Formula  Space group  Theory  Volume [Å³ per atom]
ReC  P-6m2, hexagonal  r²SCAN  10.0
PdSnF6  R-3, rhombohedral  HSE  15.5
Cs2Rb7I9  Fmmm, orthorhombic  GGA-PBE  84.9
Cs2NaLiF4  Amm2, orthorhombic  r2SCAN0  18.8
Os2SiB2  P63/mmc  r²SCAN  10.8
ScTa4WPt2  P-4m2  GGA-PBE  17.4
SrRhPt2Si2  Cmmm, orthorhombic  r²SCAN  17.1
Sc3Cu4Sn3  P3m1, trigonal  r²SCAN  18.4